Computed values

Cs2ReF7 (C2/c)
functional: r²SCAN
zz component of the Cs electric-field-gradient tensor in its principal axis system: 7.33 ×10²¹ V/m²
electric field gradient asymmetry η at the cesium nucleus: 0.49
absolute value of the nuclear quadrupole coupling constant of cesium: 0.608 MHz
highest Cs NQR frequency: 0.127 MHz
zz component of the Re electric-field-gradient tensor in its principal axis system: -21.7 ×10²¹ V/m²
electric field gradient asymmetry η at the rhenium nucleus: 0.35